When the gas-phase dissociative ionization e⁻ + Ta(NtBu)H2 → Ta(NtBu)H⁺ + H + 2 e⁻ is calculated with CCSD(T)//ωB97X-D3(BJ) (remark: not checked against measurements), the thermochemical threshold Eth(0 K) is 9.85 eV.
When the Ni(Hf) defect in monoclinic hafnium oxide (total spin moment of 1 μB in the +1 charge state and 2 μB in the 0 charge state) is calculated with HISS (remark: the same atoms are lower as another defect; the spin is unsure), the total mass-weighted distortion ΔQ (+1/0) is 2.24 amu^½ Å and the maximum atomic displacement between charge states +1 and 0 is 0.25 Å.
We ran LAK on r2SCAN geometries on a Ga atom (bonded to 4 O; to 5 O without the defect; 2.27 Å from the defect) at an O vacancy (charge +2; the missing O was bonded to 2 In, 1 Ga and 1 Zn; nearest metals In at 2.2 Å, Ga at 2.3 Å, In at 2.3 Å, Zn at 2.9 Å and Zn at 3.4 Å) in amorphous InGaZnO_x (In/Ga/Zn molar ratio 2/1/3) (remark: such values missed their lab check; a learned potential made the glass; includes a lasting rearrangement of the glass; the sign means little, as η is near 1) and found that its ⁷¹Ga quadrupolar coupling constant C_Q is -12.1 MHz.
We ran ωB97M-V/SMD//B3LYP-D4 on Ge-H scission by HF (aq., Ge(SiH₃)₂(OH)-H cluster for SiGe) (3 added explicit waters, c(etchant) = 1 mol/L, along the associative path) (remark: this method missed its lab check; ωB97M-V's barriers for Ge and SiGe are far above those from measured etch rates) and found that its maximum Gibbs energy rise from the reactants or any minimum to a later transition state at 25 °C is 125.9 kJ mol⁻¹, its log10(k_Eyring/s⁻¹) per bond at 25 °C with 1 mol/L etchant is -9.3 and its Eyring log(k2/M⁻¹ s⁻¹) per bond at 25 °C and infinite dilution is -9.3.